First-principles data

We ran r²SCAN on a Si–Mg defect pair (Si_Ga–Mg_Ga) in gallium(III) nitride (charge 0, C1 symmetry, local vibrational mode: the 8th highest of 9, in a phonon gap) and found that its tilt of the defect Si atom's oscillation direction away from the c-axis is 86 °.